Computed values

## amorphous SiO2 with 4.1 OH/nm², (cyclopentadienyl)tris(dimethylamido)hafnium adsorbed on a full inhibitor layer of trimethoxy(propyl)silane (bound by Si(nPr)(OMe)3 + H* → SiC5H13O2* + CH4O; 2.8 per nm²), 1.45 nm² surface unit cell
transition-state theory on optB88-vdW//r2SCAN+rVV10 results
remark: not checked against measurements; one patch of a glass that a learned potential made; the slab has a lower form; with estimated vibrations
log10 of the molecular desorption rate constant in s⁻¹ at 150 °C: 9.0
log10 of the molecular desorption rate constant in s⁻¹ at 250 °C: 11.0
log10 of the molecular desorption rate constant in s⁻¹ at 350 °C: 12.3